Crystal; Symmetry; Case; Functional; Remark; E_f [eV]
Zn₂Au₅Mn; Pbam; neutral Au vacancy (V_Au) (site 1 of 3), 32-atom cell, from the pure elements; PBEsol; -; 0.76
AlPtLu; Pnma; neutral C in an interstitial position (Cᵢ), 24-atom cell, from the pure elements; r2SCAN+SOC; doubtful: it includes the strain energy of another functional's geometry; 1.45
VB2F8; C2/m; neutral Cu interstitial, 33-atom cell, from the pure elements; r2SCAN+rVV10; doubtful: it includes the strain energy of another functional's geometry; 3.65
Ru₃TaB; Pm3̄m; neutral Ta vacancy (V_Ta), 35-atom cell, from the pure elements; SCAN+rVV10; doubtful: it includes the strain energy of another functional's geometry; 4.75
ordered In₀.₂Ga₀.₈N; Cm; neutral N vacancy (V_N) (site 4 of 5), 30-atom cell, from the pure elements; HSE06; doubtful: it includes the strain energy of another functional's geometry; 2.75
SnHf₂S₄Se₂; P3m1; neutral Sn on the Hf site (Sn_Hf) (next to 3 S and 3 Se), 36-atom cell, from the pure elements; GAM; doubtful: it includes the strain energy of another functional's geometry; 2.88
ordered Mg₀.₅Zn₀.₅O; P6₃mc; neutral Mg vacancy (V_Mg), 32-atom cell, from the pure elements; r2SCAN; -; 8.69
GaZn₃ScO₆; R3m; neutral O vacancy (V_O) (site 3 of 6), 33-atom cell, from the pure elements; r2SCAN+rVV10; -; 4.70